r2SCAN+D3(BJ) run on Ta3Mo2 (space group P4/mmm), neutral O in an interstitial position (O_i), supercell of 40 atoms finished: density of states within about 0.4 eV of the Fermi energy = 0.715 states/eV per atom
r²SCAN run on (100)-oriented ZrPd2Cu surface (space group Pmmn), film thickness 6.8 Å finished: surface energy = 1.63 J/m^2
r2SCAN+rVV10 run on Mg3Sn5O8 (space group Cmm2) finished: harmonic mean of the directional hole effective masses = 0.552 m_0
HSE run on TaNi2Al3 (space group P4/mmm) finished: density of states within about 0.4 eV of the Fermi energy = 0.291 states/eV per atom
r²SCAN run on Ni4InAuZn2 (space group Cmmm) finished: density of states within about 0.4 eV of the Fermi energy = 0.473 states/eV per atom
HISS+SOC run on (10-10)-oriented TiNbSi surface (space group P-62m), film thickness 5.9 Å finished: density of states within about 0.2 eV of the Fermi energy = 0.755 states/eV per atom
HSE run on ordered Rb0.2Na0.8I (space group C2/m), neutral missing I atom (v_I) (next to 4 Na and 2 Rb), supercell of 30 atoms finished: theoretical width of the largest electronic gap close to EF = 3.409 eV, theoretical energy gap between occupied and unoccupied states = 0.415 eV, total spin moment ms of the cell = 1 μB, largest local spin magnetic moment μ_spin = 0.038 μB
GGA-PBEsol run on Sr3Ag11 (space group C2/m), Y incorporated on the Sr sublattice (Y_Sr) (16-fold site), 1 out of 6 finished: energy of substitution = -0.03 eV